DFT results

1. CdCo2F6 (space group P-31m), (10-10) surface plane, 13.4 Å film: BLYP net magnetic moment μ 0.67 μ_B/atom
2. MgLaCu2, (10-10)-oriented film, about 8 Å thick, with Co for the outermost Cu: DFT-HSE06 net magnetic moment μ 0.35 μ_B/atom